DFT results

## ruthenium aluminide (RuAl) [Pm3̄m], in compression along [100], other stresses relaxed
r2SCAN meta-GGA results
length of the most stretched Ru–Ru bond at 10% compressive strain: 3.082 Å
length of the most stretched Ru–Ru bond at 12% compressive strain: 3.104 Å
length of the most stretched Ru–Ru bond at 14% compressive strain: 3.130 Å
length of the most stretched Ru–Ru bond at 16% compressive strain: 3.163 Å

## ruthenium (Ru) [P6₃/mmc], under a constant hydrostatic tension of 2 GPa, in tension along [0001], other stresses relaxed, stress and strain counted from the hydrostatic state
r2SCAN meta-GGA results
remark: past the first instability in r2SCAN
bond length d of the most stretched Ru–Ru pair at a tensile strain of 7.5%: 2.765 Å
bond length d of the most stretched Ru–Ru pair at a tensile strain of 10%: 2.806 Å
bond length d of the most stretched Ru–Ru pair at a tensile strain of 12.5%: 2.849 Å
bond length d of the most stretched Ru–Ru pair at a tensile strain of 15%: 2.891 Å
bond length d of the most stretched Ru–Ru pair at a tensile strain of 17.5%: 2.933 Å
bond length d of the most stretched Ru–Ru pair at a tensile strain of 20%: 2.975 Å